Computed values

r²SCAN gives the (100) surface plane of Sr₂YRh₄Sn₃ (space group P4̄m2, no. 115) (terminated by SrRh₂Sn₂ over SrYRh₂Sn) a work function φ of 3.63 eV.